Computed values

When tetragonal Ni2Si (space group P4/nmm) is calculated with DFT (PBEsol), the direction-averaged ωp is 3.243 eV, the in-plane Drude plasma frequency is 3.364 eV, the c-axis Drude plasma frequency is 2.986 eV, the direction-averaged ρλ is 25.42 10⁻¹⁶ Ω m², the (ρλ)_ab is 22.95 10⁻¹⁶ Ω m² and the ρλ product along [001] is 32.38 10⁻¹⁶ Ω m². Measurements on Ni2Si (Pnma) find a plasma energy of 2.4 eV (optical).
We ran DFT (PBEsol) on HfNbCu (space group P4/nmm) (remark: doubtful) and found that its direction-averaged ωp is 5.361 eV and its in-plane Drude plasma frequency is 6.033 eV.
When cubic La4O (space group Pm-3m) is calculated with DFT (PBEsol), the direction-averaged ωp is 5.022 eV and the direction-averaged ρλ is 10.36 10⁻¹⁶ Ω m².
We ran DFT (r2SCAN) on tetragonal AgLaAlCa (space group P4mm) (on the lattice of CaMgLaAg) and found that its direction-averaged ωp is 2.497 eV, its in-plane Drude plasma frequency is 2.905 eV, its c-axis Drude plasma frequency is 1.355 eV, its direction-averaged ρλ is 30.77 10⁻¹⁶ Ω m², its (ρλ)_ab is 22.74 10⁻¹⁶ Ω m² and its ρλ product along [001] is 104.7 10⁻¹⁶ Ω m².
When rhombohedral ZnGeAs2 (space group R3m) is calculated with DFT (r2SCAN) (remark: doubtful), the direction-averaged ωp is 1.585 eV and the in-plane Drude plasma frequency is 1.723 eV.
When orthorhombic AlInMg (space group Imma) is calculated with DFT (PBEsol), the direction-averaged ωp is 7.690 eV and the direction-averaged ρλ is 9.661 10⁻¹⁶ Ω m².
We ran DFT (PBEsol) on AlTaGe (space group P4/nmm) and found that its direction-averaged ωp is 4.753 eV, its in-plane Drude plasma frequency is 5.308 eV, its c-axis Drude plasma frequency is 3.380 eV, its direction-averaged ρλ is 13.15 10⁻¹⁶ Ω m², its (ρλ)_ab is 10.65 10⁻¹⁶ Ω m² and its ρλ product along [001] is 24.79 10⁻¹⁶ Ω m².
We ran DFT (PBEsol) on cubic GaNi4Lu (space group F-43m) and found that its direction-averaged ωp is 3.561 eV, its direction-averaged ρλ is 11.04 10⁻¹⁶ Ω m², its νH is 0.352, its longitudinal wave velocity of the polycrystalline aggregate is 4.811 km/s, its polycrystalline shear wave velocity is 2.299 km/s and its Debye temperature from elastic wave velocities is 328.1 K.
When orthorhombic Au2WNb (space group Pmmm) (on the lattice of NbWIr2) is calculated with DFT (r2SCAN) (remark: doubtful), the direction-averaged ωp is 6.192 eV.
We ran DFT (PBEsol) on trigonal AgCuAu (space group P3m1) and found that its direction-averaged ωp is 7.998 eV, its in-plane Drude plasma frequency is 8.170 eV, its c-axis Drude plasma frequency is 7.643 eV, its direction-averaged ρλ is 9.079 10⁻¹⁶ Ω m², its (ρλ)_ab is 8.817 10⁻¹⁶ Ω m² and its ρλ product along [001] is 9.653 10⁻¹⁶ Ω m².
We ran DFT (PBEsol) on orthorhombic ordered Nb0.5Ta1.5Si (space group Fmm2) (remark: doubtful) and found that its direction-averaged ωp is 3.256 eV.
When rhombohedral Ni3IrY2 (space group R-3m) (on the lattice of Sc2IrNi3) is calculated with DFT (PBEsol) (remark: doubtful), the direction-averaged ωp is 4.005 eV, the in-plane Drude plasma frequency is 4.009 eV and the c-axis Drude plasma frequency is 3.997 eV.
When cubic Y3MgO (space group Pm-3m) is calculated with DFT (PBEsol), the direction-averaged ωp is 3.409 eV, the direction-averaged ρλ is 17.81 10⁻¹⁶ Ω m², the νH is 0.221, the longitudinal wave velocity of the polycrystalline aggregate is 5.491 km/s, the polycrystalline shear wave velocity is 3.288 km/s and the Debye temperature from elastic wave velocities is 387.5 K.
We ran DFT (PBEsol) on cubic GaLu3N (space group Pm-3m) and found that its direction-averaged ωp is 3.519 eV, its direction-averaged ρλ is 20.48 10⁻¹⁶ Ω m², its νH is 0.202, its longitudinal wave velocity of the polycrystalline aggregate is 4.468 km/s, its polycrystalline shear wave velocity is 2.729 km/s and its Debye temperature from elastic wave velocities is 337.5 K.
When Zr2AuZn (space group I4/mmm) is calculated with DFT (r2SCAN) (remark: doubtful), the direction-averaged ωp is 5.960 eV and the in-plane Drude plasma frequency is 6.360 eV.
We ran DFT (r2SCAN) on rhombohedral AlSr5 (space group R32) and found that its direction-averaged ωp is 1.902 eV, its in-plane Drude plasma frequency is 1.831 eV, its c-axis Drude plasma frequency is 2.037 eV, its direction-averaged ρλ is 30.20 10⁻¹⁶ Ω m², its (ρλ)_ab is 34.40 10⁻¹⁶ Ω m² and its ρλ product along [001] is 24.27 10⁻¹⁶ Ω m².
We ran DFT (PBEsol) on ZrNbV4 (space group F-43m) and found that its direction-averaged ωp is 3.794 eV, its direction-averaged ρλ is 8.298 10⁻¹⁶ Ω m², its νH is 0.455, its longitudinal wave velocity of the polycrystalline aggregate is 5.280 km/s, its polycrystalline shear wave velocity is 1.511 km/s and its Debye temperature from elastic wave velocities is 206.6 K.
We ran DFT (r2SCAN) on rhombohedral Ge3C (space group R3m) and found that its direction-averaged ωp is 1.898 eV, its in-plane Drude plasma frequency is 2.225 eV, its direction-averaged ρλ is 73.13 10⁻¹⁶ Ω m², its (ρλ)_ab is 55.96 10⁻¹⁶ Ω m² and its ρλ product along [001] is 189.4 10⁻¹⁶ Ω m².
We ran DFT (r2SCAN) on tetragonal MgCa4La (space group P4/mmm) and found that its direction-averaged ωp is 3.089 eV, its in-plane Drude plasma frequency is 3.325 eV, its c-axis Drude plasma frequency is 2.551 eV, its direction-averaged ρλ is 18.03 10⁻¹⁶ Ω m², its (ρλ)_ab is 16.84 10⁻¹⁶ Ω m² and its ρλ product along [001] is 20.99 10⁻¹⁶ Ω m².
We ran r2SCAN+rVV10 on LaAuGe2 (space group R-3m) (remark: doubtful) and found that its direction-averaged ωp is 3.105 eV, its in-plane Drude plasma frequency is 3.272 eV and its c-axis Drude plasma frequency is 2.741 eV.
We ran DFT (r2SCAN) on cubic Cu4RhTa (space group F-43m) (remark: doubtful: two programs disagree under PBEsol) and found that its direction-averaged ωp is 2.357 eV.
When cubic CuAuBa2 (space group Fm-3m) is calculated with DFT (PBEsol), the direction-averaged ωp is 5.248 eV, the direction-averaged ρλ is 10.96 10⁻¹⁶ Ω m², the νH is 0.309, the longitudinal wave velocity of the polycrystalline aggregate is 2.655 km/s, the polycrystalline shear wave velocity is 1.396 km/s and the Debye temperature from elastic wave velocities is 150.9 K.
When La3ZrO (space group Pm-3m) is calculated with DFT (PBEsol), the direction-averaged ωp is 4.150 eV, the direction-averaged ρλ is 12.50 10⁻¹⁶ Ω m², the νH is 0.296, the longitudinal wave velocity of the polycrystalline aggregate is 4.021 km/s, the polycrystalline shear wave velocity is 2.164 km/s and the Debye temperature from elastic wave velocities is 245.9 K.
When cubic Cu4ZrMg (space group F-43m) is calculated with DFT (PBEsol), the direction-averaged ωp is 2.890 eV, the direction-averaged ρλ is 22.68 10⁻¹⁶ Ω m², the νH is 0.292, the longitudinal wave velocity of the polycrystalline aggregate is 5.447 km/s, the polycrystalline shear wave velocity is 2.950 km/s and the Debye temperature from elastic wave velocities is 405.8 K.